r²SCAN+rVV10 run on wurtzite Al0.75Sc0.25N with C on 2.08% of the anion sites and O on 2.08% of the anion sites, stress-free, one quasi-random Al36Sc12CN46O cell (remark: this method missed its lab check) finished: high-frequency dielectric constant perpendicular to the c axis = 4.81, high-frequency dielectric constant parallel to the c axis = 5.12
PBE0-D3(BJ)/SMD//B3LYP-D4 with no outer waters run on the aqueous conversion of [Hf(NH2O)(OH)3(H2O)2] (distorted pentagonal bipyramidal, singlet, ligand bound by 1 O on N and 1 amine N) to [Hf(NH2OH)(OH)4(H2O)] (octahedral, singlet, ligand bound by 1 O on N, protonated at amine N), balanced by liquid water; ligand, in any protonation state: hydroxylamine (remark: not checked against measurements) finished: Gibbs energy change under standard-state conditions at 25 °C = -6.3 kJ/mol
r²SCAN on HSE06 geometries run on m-HfO₂, complex formed by Hf-site Ti and an O monovacancy, charge +1, spin 1/2, on the O site with 3 Hf at a mean 2.08 Å, about C1 symmetry, nucleus: Hf with 6 O at 2.00 to 2.21 Å, 3.56 Å from the atom with the most spin (remark: hardly checked against measurements for such a metal; the isotropic part lacks core polarization) finished: ¹⁷⁷Hf isotropic hyperfine parameter a_iso = -5.89 MHz, dipolar ¹⁷⁷Hf hyperfine coupling constant T (A∥ = a_iso + 2T) = 1.26 MHz
one-shot HSE06 on r²SCAN+rVV10 orbitals and geometries run on substrate-free Hf₀.₅Zr₀.₅O₂ film with a thickness of 6 cation layers, cut parallel to the (001) plane of the polar Pca21 crystal, polar axis c, Hf and Zr in alternate planes, 1×2 cell, with 2 × (OH⁻ added on the positive face and H⁺ added on the negative face), doped with 1 Si for Hf per 53 Å² cell, dopants in the outermost cation layer at the polarization's positive face (remark: not checked against measurements) finished: Si dopant formation energy with α-cristobalite as the source and m-HfO₂ as the sink = 0.375 eV per Si